rhombohedral BaHf2N4Y (R-3m) was studied in r2SCAN, where its specific surface energy of the easiest face in its most favourable termination equals 0.76 J m⁻² and its work function ϕ of the energetically favoured termination of the easiest-to-form crystal face equals 2.81 eV.
hexagonal AsHgK (P63/mmc) (elements: metals) was studied in r2SCAN+rVV10, where its minimum site-exchange energy of two unlike atoms equals 1.40 eV.
Within r2SCAN+rVV10, trigonal InSe (P3m1) is found to have a computed band gap of 0.38 eV. In experiments on InSe (layered), the band gap is 1.29 eV (indirect).
trigonal AsInTe2Zn2 (P3m1) was studied in an optimally tuned hybrid (PBE-based, with a spin-orbit correction), where its computed Eg,dir − Eg,fund (OT hybrid functional) equals 0.00 eV.